[GGA-PBEsol] zinc-blende BeS in F-43m, at 4.5 GPa (remark: without LO-TO splitting): top zone-centre optical mode = 613 cm-1
[rev-vdW-DF2] Cd1 K2 Se4 Si1 in #82 (remark: without LO-TO splitting): top zone-centre optical mode = 391 cm-1
[PET-MAD-S 1.6+D3(BJ) (machine-learned potential)] ordered Cs₀.₅Na₀.₅Li₂As₀.₅P₀.₅ in #25 (remark: without LO-TO splitting): top zone-centre optical mode = 480 cm-1
[PET-OMat-S (machine-learned potential)] BaCaNb2B8 in Immm (remark: without LO-TO splitting): top zone-centre optical mode = 756 cm-1
[GGA-PBEsol] V8Au in I4/mmm, +1% biaxial strain in the (001) plane (remark: without LO-TO splitting): top zone-centre optical mode = 336 cm-1
[MACE-MPA-0 (machine-learned potential)] O6 S1 Sr1 Zr1 in #149 (remark: without LO-TO splitting): top zone-centre optical mode = 712 cm-1
[DFT-LDA] Cs2 Hg1 Na2 Sb2 in #166 (remark: without LO-TO splitting): top zone-centre optical mode = 225 cm-1
[r²SCAN] Ir5 Mo1 in #65, at p = 12 GPa (remark: without LO-TO splitting): top zone-centre optical mode = 244 cm-1
[SevenNet-0 (machine-learned potential)] Ba1 Pt2 Sc1 Zn1 in #119 (remark: without LO-TO splitting): top zone-centre optical mode = 199 cm-1
[SevenNet-l3i5 (machine-learned potential)] TiMoN2 in I41/amd (remark: without LO-TO splitting): top zone-centre optical mode = 343 cm-1
[DFT-LDA] Mg1 O1 Y3 in #221 (remark: without LO-TO splitting): top zone-centre optical mode = 391 cm-1
[r²SCAN] Pb5 Rh4 Sn3 in #215, -1.2% uniaxial strain parallel to [110] (remark: without LO-TO splitting): top zone-centre optical mode = 154 cm-1